An Ir-on-Lu substitution (Ir_Lu) in LuTaO4 (P2/c) (site fraction 1/4) was studied in HSE06, where its substitution energy E_sub equals 8.83 eV.
Ga substituting for Sn (site 2 of 2) in Sn2BiTaO6 (R3) (1 in 8) was studied in r²SCAN (remark: doubtful: it includes the strain energy of another functional's geometry), where its substitution energy E_sub equals 0.64 eV.
A Ni-on-Al substitution (Ni_Al) (next to 9 Al and 5 Ru) in Ru2Al3 (I4/mmm) (site fraction 1/27) was studied in HSE06, where its substitution energy E_sub equals 2.10 eV.
Within r2SCAN+rVV10, an As-on-P substitution (As_P) in KZnP (P63/mmc) (site fraction 1/8) is found to have a substitution energy E_sub of 0.01 eV.
An Au-on-Sc substitution (Au_Sc) (site 1 of 2) in Sc2S3 (Fddd) (site fraction 1/16) was studied in OFR2 (remark: doubtful: it includes the strain energy of another functional's geometry), where its substitution energy E_sub equals 6.28 eV.
A Pb-on-Sn substitution (Pb_Sn) in Ti5Sn3 (P63/mcm) (site fraction 1/12) was studied in HSE06, where its substitution energy E_sub equals 0.84 eV.
A Co-on-Si substitution (Co_Si) (next to 1 Ge, 2 Si and 1 Sn) in Si4Ge3Sn (Cmm2) (site fraction 1/16) was studied in r2SCAN+rVV10 (remark: doubtful: it includes the strain energy of another functional's geometry), where its substitution energy E_sub equals 1.62 eV.
Within LDA, a Sc-on-Mo substitution (Sc_Mo) in AlB2-type MoB2 (site fraction 1/8) (remark: doubtful: it includes the strain energy of another functional's geometry) is found to have a substitution energy E_sub of -3.01 eV.
Within PBEsol, a W-on-Ta substitution (W_Ta) in TaRuPt2 (P4/mmm) (site fraction 1/8) is found to have a substitution energy E_sub of 1.78 eV.
Within LDA, Pt substituting for Rh in SrRhZnIn (R3m) (1 in 8) (remark: doubtful: it includes the strain energy of another functional's geometry) is found to have a substitution energy E_sub of -0.79 eV.
A Se-on-Sn substitution (Se_Sn) in stannite-type Cu2ZnSnS4 (site fraction 1/4) was studied in PET-MAD-S 1.6 (machine-learned potential), where its substitution energy E_sub equals 2.74 eV.
Within r2SCAN+SOC, a Te-on-S substitution (Te_S) (4-fold site) in Zr5S8 (R-3m) (site fraction 1/32) (remark: doubtful: it includes the strain energy of another functional's geometry) is found to have a substitution energy E_sub of 1.75 eV.